{"compound": "Nd2CuGe2O8", "space_group": "Cm", "method": "r²SCAN+U", "paramagnetic Curie temperature θ_p with 4f moments omitted [K]": -9.8}
{"compound": "Sm2MnTiO6", "space_group": "P21/c", "method": "r²SCAN+U", "paramagnetic Curie temperature θ_p with 4f moments omitted [K]": -15}